Calculations on VTaSi2As2 in P4mm, No. 99 with DFT-HSE06 yield an average DOS within approximately ±0.4 eV of the Fermi level of 0.170 states/eV per atom.